the gas-phase ion-pair formation e⁻ + SiF(OMe) → Si(OMe)⁺ + F⁻ + e⁻ by r2SCAN-D4//ωB97X-D3(BJ) (remark: not checked against measurements) => thermochemical reaction threshold ΔE(0 K) 9.50 eV
Sn⁺ + NH2 + 2e⁻ product channel in the electron ionization of gas-phase Sn(NH2) by PBE0-D3(BJ)//ωB97X-D3(BJ) (remark: not checked against measurements) => thermochemical reaction threshold ΔE(0 K) 10.13 eV
gas-phase dissociative ionization e⁻ + ZnEt(OiPr) → Zn(OiPr)⁺ + C2H5 + 2 e⁻ by B2GP-PLYP-D3(BJ)//ωB97X-D3(BJ) (remark: not checked against measurements) => thermochemical reaction threshold ΔE(0 K) 10.95 eV
the gas-phase dissociative ionization e⁻ + WHCl3 → WCl3⁺ + H + 2 e⁻ by B2GP-PLYP-D3(BJ)//ωB97X-D3(BJ) (remark: not checked against measurements; a ground state's spin is unsure) => thermochemical reaction threshold ΔE(0 K) 10.93 eV
the gas-phase dissociative electron attachment e⁻ + SiMeBr3 → SiBr3⁻ + CH3 by ωB97M-V//ωB97X-D3(BJ) (remark: not checked against measurements) => thermochemical reaction threshold ΔE(0 K) 0.70 eV
the gas-phase dissociative electron attachment e⁻ + Zr(NMe2)2 → Zr(NMe2) + NMe2⁻ by B2GP-PLYP-D3(BJ)//ωB97X-D3(BJ) (remark: not checked against measurements; a ground state's spin is unsure) => thermochemical reaction threshold ΔE(0 K) 3.40 eV
gas-phase negative ion formation via e⁻ + SiH3(CF3) → SiH2(CF3) + H⁻ by r2SCAN-D4//ωB97X-D3(BJ) (remark: not checked against measurements) => thermochemical reaction threshold ΔE(0 K) 3.08 eV
gas-phase electron-impact dissociative ionization Bi(SH)2 + e⁻ → SH⁺ + Bi(SH) + 2e⁻ by ωB97M-V//ωB97X-D3(BJ) (remark: not checked against measurements) => thermochemical reaction threshold ΔE(0 K) 12.38 eV